{"compound": "Bi2TaSbO8", "space_group": "Cmmm, orthorhombic", "method": "DFT-PBE", "volume [Å³ per atom]": 14.7}